At the r²SCAN level, the recoil ejection of MoS from the surface of S-modified Mo(100) (7.6 S nm⁻² added to the bare surface) (kick along the outward normal to the group MoS as a whole with ligands that it shared with its neighbours, which has 9 Mo-Mo, 3 Mo-S and 4 S-Mo bonds to the surface and whose Mo lies 1.25 Å below the highest atom, 0.79 nm² cell at 0 K) shows a mean length of its Mo-Mo bonds to the surface (before the kick) of 2.98 Å, a mean length of its Mo-S bonds to the surface (before the kick) of 2.53 Å, a mean length of its S-Mo bonds to the surface (before the kick) of 2.66 Å, a Mo-S bond length within the group (before the kick) of 2.55 Å, a total Bader charge of the group (before the kick) of -0.14 e and a Bader charge of the kicked Mo (before the kick) of 0.62 e.